[hybrid DFT (HSE06)] La₆CN₂ (110) (P1̄, triclinic), 9.3 Å slab (remark: doubtful: the cells may differ in a second way, such as a distortion that only some of them made, so their differences needn't come from the stated change): density of states within about 0.2 eV of the Fermi level = 0.717 states/eV per atom
[HSE12] Nb₅Mo₄ (101̄0) (P3̄m1, trigonal), 7.8 Å slab: theoretical band gap = 0.00 eV
[DFT (PBEsol)] ZrSc₃Ir₆In₄ (Pm, monoclinic): volume = 18.2 Å³ per atom
[TASK] MgCeSn₂ (I4̄2m, tetragonal): density of states within about 0.4 eV of the Fermi level = 0.652 states/eV per atom, spin polarisation near the Fermi level = 72.84 %, largest spin moment on one atom = 0.941 μB
[DFT (r2SCAN)] IrCoNi₂Al₄ (100) (I4mm, tetragonal), 8.0 Å slab: density of states within about 0.2 eV of the Fermi level = 0.523 states/eV per atom
[DFT (PBEsol)] TlAsTe₂ (112̄0) (R3m, rhombohedral), 4.2 Å slab: ionization potential = 4.73 eV
[PET-MAD-S 1.6 (machine-learned potential)] Hf₃Ti₂Ge₃ (P6₃/mcm, hexagonal), neutral Ge self-interstitial, 32-site supercell, all Δμ = 0 relative to the elemental phases: formation energy = 0.05 eV
[DFT-LDA] MgLa₅Sc₂ (I4mm, tetragonal), neutral Sc-on-Mg antisite, 32-site supercell, all Δμ = 0 relative to the elemental phases (remark: doubtful: it includes the strain energy of another functional's geometry): formation energy = 0.12 eV
[hybrid DFT (HSE06)] LiMoOsAl (110) (F4̄3m, cubic), 6.4 Å slab (remark: doubtful: it includes the strain energy of another functional's geometry): surface energy = 2.65 J/m²
[DFT-LDA] NbRuNiAl (I4̄m2, tetragonal), Ir replacing Ru, substitution level 1/8 (remark: doubtful: it includes the strain energy of another functional's geometry): substitution energy = -0.48 eV
[DFT (PBEsol)] beta-LiAlH₄ (001), 13.0 Å slab: ionization potential = 6.39 eV
[DFT (r2SCAN)] MnIr₄Ga₃ (I4/mmm, tetragonal), Co replacing Mn, substitution level 1/4: density of states within about 0.4 eV of the Fermi level = 0.231 states/eV per atom, spin polarisation near the Fermi level = 34.98 %, net spin moment of the cell = 16.24 μB, largest spin moment on one atom = 3.950 μB
[DFT (r2SCAN)] ScBi₂AlO₆ (P2₁/c, monoclinic), Pb replacing Bi, substitution level 1/8: net spin moment of the cell = 1 μB, largest spin moment on one atom = 0.165 μB
[DFT (r2SCAN)] RuPt₂NiAl₄ (I4/mmm, tetragonal), neutral Ru-on-Al antisite, calculated in a cell of 32 atoms: density of states within about 0.4 eV of the Fermi level = 0.353 states/eV per atom
[PBEsol+SOC] SrTa₄O₁₁ (P6₃22, hexagonal), P replacing O (site 2 of 3), substitution level 1/22: net spin moment of the cell = 1.006 μB, largest spin moment on one atom = 0.337 μB, largest orbital moment on one atom, in size = 0.010 μB
[DFT-LDA] MnZrS₃ (P2₁/m, monoclinic): net magnetic moment = 0.95 μB per atom